Simulation summary

formula & space group & theory & average distance between In and its 10 nearest neighbours [Å] & average distance between Al and its 10 nearest neighbours [Å] \\
\hline
monoclinic SrMgAg2AlIn & No. 12 & r²SCAN & 3.121 & 3.032 \\